First-principles data

DFT-r2SCAN predicts that the point defect Sn_C in 4H-CSi (space group P63mc) (4H polytype, hexagonal (h) C site, charge +2) (remark: rough, as its electronic state depends on the k-points) has a distance between Sn and its nearest Si neighbour of 2.30 Å, a spring constant for stretching between tin and the closest silicon atom of 17.6 eV/Å², a distance between Sn and its 2nd closest neighboring Si atom of 2.31 Å, a radial Sn–Si force constant kr (2nd closest neighbouring Si atom) of 15.5 eV/Å², an interatomic distance r(Sn–Si) to the 3rd closest Si atom of 2.33 Å and a Sn–Si stretching force constant for the 3rd nearest Si atom of 12.9 eV/Å².